Calculated properties

Crystal; Method; Remark; Reaction threshold energy from thermochemistry at 0 K [eV]
ion-pair production in the gas phase (e + V(O)H → VH⁺ + O⁻ + e); PBE0-D3(BJ)//ωB97X-D3(BJ); not checked against measurements; 11.82
gas-phase dissociative electron attachment e⁻ + Ni(EtCp)(OH) → Ni(EtCp) + OH⁻; ωB97M-V//ωB97X-D3(BJ); not checked against measurements; 2.33